Task: estimate the r2SCAN+rVV10 result for the reaction Si-CH3 + H2S → Si-SH + CH4 of one molecule with one Si-CH3 bond in organosilicate glass (SiCOH) with one methyl group to each Si (modelled as Si22C22O33H66) (at one 1.84 Å bond picked as typical, with the attacked Si bonded to O at 1.62, O at 1.63, O at 1.63 and C at 1.84 Å, and the leaving C to 3 H and 1 Si at angles of 111°, 111° and 111° to the bond, in the product) (remark: the glass is a bond-switching model).
Answer: q_Bader(attacked Si) 3.14 e and Bader charge on the S atom of the molecule -0.66 e